Computed values

We ran r2SCAN on HSE06 geometries on N-site S complexed with Al-site Mg in wurtzite AlN (charge +1, spin 1/2, about Cs symmetry, nucleus: Al with 4 N at 1.86 to 1.96 Å, 1.96 Å from the atom with the most spin) (remark: the isotropic part lacks core polarization) and found that its isotropic ²⁷Al hyperfine coupling a is -24.7 MHz and its axial ²⁷Al hyperfine coupling b (A∥ = a + 2b) is 1.99 MHz.
We ran r2SCAN on HSE06 geometries on an O vacancy complexed with Al-site Ga in alpha-Al2O3 (charge -1, spin 1/2, about C1 symmetry, nucleus: Al with 5 O at 1.79 to 2.09 Å, 2.51 Å from the atom with the most spin) (remark: the isotropic part lacks core polarization) and found that its isotropic ²⁷Al hyperfine coupling a is 284 MHz and its axial ²⁷Al hyperfine coupling b (A∥ = a + 2b) is 15.1 MHz.